| Compound | Symmetry | System | experiment | Method | Remark | Result |
|---|---|---|---|---|---|---|
| 24R-SiC | - | -0.75% uniaxial strain along [11-20] | unstrained SiC (phase not stated): electron mass 0.6 m_e | GFN1-xTB (tight binding) | doubtful | electron effective mass m* 0.59 mₑ |
| monoclinic Mo2 Se8 Sn1 Ti1 | C2/m, No. 12 | - | - | GFN1-xTB (tight binding) | doubtful: it relaxed to a cell whose proportions differ from the given one's by over 8% | density of states within about 0.4 eV of the Fermi energy 0.840 states/eV per atom |
| rhombohedral C3 Ge1 Si3 Sn1 | R3m, No. 160 | +0.5% uniaxial strain along [1-100] | - | PBEsol | - | density of states within about 0.2 eV of the Fermi energy 0.139 states/eV per atom; strain energy Es 0.252 meV/atom; uniaxial stress (tension positive) 1.215 GPa |
| CsCl-type GdRh | - | at 4 GPa | - | LDA | - | spin polarisation of the electronic states near the Fermi level -7.13 %; maximum atom-resolved spin moment 6.944 μB |